DFT results

[r2SCAN] Al2CoLi (Fm-3m, cubic): density = 4.05 g/cm³, cohesive energy = 3.68 eV/atom, states at Fermi level = 0.54 per eV per atom
[r2SCAN+rVV10] caesium dichloroiodide (P4/mmm, tetragonal): density = 3.30 g/cm³, energy above competing phases = 73 meV/atom, cohesive energy = 2.53 eV/atom; vs experiment: CsICl2 (R-3m): density 3.86 g/cm³